Computed values

rVV10 gives the (100) surface of CaRh2Si2 (I4/mmm) (6.1 Å film) a WF of 4.41 eV. r²SCAN predicts that Ra2Si (Fm-3m, no. 225) has a formation energy per atom of -0.26 eV per atom. r²SCAN gives LaNiCuSi2 (I-4m2, no. 119) an electronic DOS in a window of about ±0.2 eV centered on the Fermi energy of 0.424 states/eV per atom. HSE06+D3 gives a two-dimensional (2D) nanosheet of YHSe2 (P2_1/m, no. 11) (2 monolayers) a height difference Δz between the highest and lowest atoms of 15.22 angstrom and an average interlayer distance d of 8.563 angstrom. HSE06 gives the Au_Cd defect in ordered Cd0.75Hg0.25S (P-43m, no. 215) (site fraction 1/12) a calculated widest gap in the density of states around E_F of 1.179 eV and a calculated E_LUMO − E_HOMO of 0.000 eV. HISS+SOC gives the (1 0 0) surface of TaNbSn (I4mm, no. 107) (film thickness 7.0 Å) (remark: doubtful: it includes the strain energy of another functional's geometry) an E_surf of 2.50 J/m^2. PBE0-1/3 predicts that the S_O defect (next to 1 Hf and 2 V) in ordered V2Hf0.5Ti0.5O5 (Amm2, no. 38) (site fraction 1/30) has a calculated widest gap in the density of states around E_F of 4.183 eV, a calculated E_LUMO − E_HOMO of 4.183 eV, a cell spin magnetic moment of 24 Bohr magnetons and a largest local spin magnetic moment μ_spin of 1.660 Bohr magnetons. HLE17 gives the Au_Pd defect (site 2 of 2) in D022 TaPd3 (I4/mmm, no. 139) (site fraction 1/27) an electronic DOS in a window of about ±0.4 eV centered on the Fermi energy of 0.530 states/eV per atom.